{"compound": "tetragonal Cd1 Mg1 P4 Si2", "space_group": "#82", "method": "strained cells' levels (r2SCAN, without spin-orbit coupling)", "electron deformation potential [eV]": 2.6}
{"compound": "orthorhombic Br1 Sc1 Se1", "space_group": "#59", "method": "AMSET (on r2SCAN's bands)", "electron mobility in the photodiode [cm² V⁻¹ s⁻¹]": 8.6, "μp in the photodiode [cm² V⁻¹ s⁻¹]": 34.6}
{"compound": "LaAgOS", "space_group": "P4/nmm", "method": "AMSET without the carriers' screening of phonons (r2SCAN's bands fitted to HSE06's, with spin-orbit coupling)", "ratio of POP to total scattering rate for holes in the pristine crystal at T = 900 K [%]": 99, "AMSET p-type PF_best/PF_worst at 900 K and the optimal doping for the best axis": 4.5, "peak thermoelectric power factor (PF) for holes along the most favorable axis calculated with AMSET at 900 K [μW/(cm K²)]": 5.9, "σ (p = 10¹⁹ cm⁻³, 900 K, AMSET) [S/cm]": 3, "hole mobility at p = 10¹⁹ cm⁻³ and 900 K (AMSET) [cm² V⁻¹ s⁻¹]": 2}
{"compound": "orthorhombic O3 Rb1 Ti1 Tl1", "space_group": "#62", "system": "temperature: 300", "method": "r2SCAN+rVV10", "lattice thermal conductivity along the most conductive direction at 300 K (BTE, r2SCAN) [W m-1 K-1]": 1.63, "isotopically pure average lattice thermal conductivity at 300 K (r2SCAN, BTE) [W m-1 K-1]": 1.01, "r2SCAN BTE 4ph share of heat-carrying phonon scattering at T = 300 K [%]": 25.0, "phonon MFP at 50% of cumulative κL at 300 K from the Boltzmann transport equation with r2SCAN [nm]": 1.9, "r2SCAN phonon thermal conductivity in the a direction at 300 K from Boltzmann transport theory [W m-1 K-1]": 0.67, "lattice contribution to the thermal conductivity along b at 300 K (Boltzmann transport, r2SCAN meta-GGA) [W m-1 K-1]": 1.63}
{"compound": "K3BP2", "space_group": "C2/c", "method": "r²SCAN", "net magnetic moment μ [Bohr magnetons per atom]": 0.00}
{"compound": "Sc3Ni4Si4", "space_group": "Immm", "method": "r2SCAN, with independent particles", "k_film(193 nm)": 2.03, "n (film, λ = 193 nm)": 1.94, "layer thickness d (OD = 3, λ = 193 nm) [nm]": 52}
{"compound": "Ti2Mo2C3", "space_group": "C2/m", "method": "phonons alone in r2SCAN, at 300 K", "electron mean free path at 300 K [nm]": 7.5, "phonon-limited electrical resistivity at 300 K [μΩ·cm]": 21.45}
{"compound": "tetragonal Ba1 Cu1 F1 Te1", "space_group": "#129", "method": "HSE", "theoretical energy band gap [eV]": 2.01, "experiment": "band gap = 2.3 eV (P4/nmm, 298 K, bulk)"}
{"compound": "monoclinic Ag1 Ga1 S2 Se2 Zn2", "space_group": "#8", "method": "r2SCAN+rVV10", "r2SCAN phonon thermal conductivity in the a direction at 300 K from Boltzmann transport theory [W m-1 K-1]": 1.70, "lattice contribution to the thermal conductivity along b at 300 K (Boltzmann transport, r2SCAN meta-GGA) [W m-1 K-1]": 2.52, "lattice thermal conductivity along the c axis at 300 K (BTE, r2SCAN) [W m-1 K-1]": 1.71, "phonon MFP at 50% of cumulative κL at 300 K from the Boltzmann transport equation with r2SCAN [nm]": 11.9, "isotopically pure average lattice thermal conductivity at 300 K (r2SCAN, BTE) [W m-1 K-1]": 1.96, "r2SCAN BTE 4ph share of heat-carrying phonon scattering at T = 300 K [%]": 26.8}
{"compound": "rhombohedral Cl3 Ir1 Te6", "space_group": "#167", "method": "strained cells' stresses (r2SCAN+rVV10)", "longitudinal elastic stiffness given to AMSET [GPa]": 36}
{"compound": "monoclinic ZrO2", "method": "r2SCANh", "formation enthalpy [eV per atom]": -3.78, "experiment": "formation enthalpy = -258.5 kcal/mol (monoclinic, 298 K)"}
{"compound": "monoclinic Ca2 Fe1 O6 Sb1", "space_group": "#11", "method": "Boltzmann equation in r2SCAN", "remark": "without scattering by spins", "r2SCAN Boltzmann-transport lattice thermal conductivity anisotropy (highest/lowest direction) at 300 K": 1.36, "300 K lattice thermal conductivity (LTC) in the lowest-κ direction from r2SCAN Boltzmann transport calculations [W m-1 K-1]": 4.20, "isotropic average of the lattice thermal conductivity at 300 K at the r2SCAN level [W m-1 K-1]": 4.8}
{"compound": "triclinic Ag1 O6 V2", "space_group": "#2", "method": "r²SCAN", "density [g/cm^3]": 4.86, "energy relative to the most stable decomposition products [meV/atom]": 16, "crystal binding energy relative to isolated atoms [eV per atom]": 5.22}
{"compound": "tetragonal Ga2 Ge1 Se1", "space_group": "#122", "method": "r²SCAN", "r2SCAN phonon thermal conductivity in the a direction at 300 K from Boltzmann transport theory [W m-1 K-1]": 9.92, "lattice contribution to the thermal conductivity along b at 300 K (Boltzmann transport, r2SCAN meta-GGA) [W m-1 K-1]": 9.92, "lattice thermal conductivity along the c axis at 300 K (BTE, r2SCAN) [W m-1 K-1]": 9.62, "phonon MFP at 50% of cumulative κL at 300 K from the Boltzmann transport equation with r2SCAN [nm]": 86.7, "isotopically pure average lattice thermal conductivity at 300 K (r2SCAN, BTE) [W m-1 K-1]": 10.05, "r2SCAN BTE 4ph share of heat-carrying phonon scattering at T = 300 K [%]": 9.7}
{"compound": "tetragonal Hf7 Rh3", "space_group": "#123", "system": "spin-orbit: if heavy", "method": "Eliashberg theory (on r2SCAN's linear response, with PBEsol's spin-orbit correction)", "r2SCAN superconducting coherence length in the clean limit, including any spin-orbit correction [nm]": 72, "r2SCAN Fermi-surface spread of the superconducting gap Δk, including any spin-orbit correction [%]": 77, "electron–phonon coupling constant times mean square phonon energy [meV²]": 125}
{"compound": "BaZnSb2", "space_group": "Pnma", "system": "(410) surface", "method": "r²SCAN", "work function [eV]": 3.77}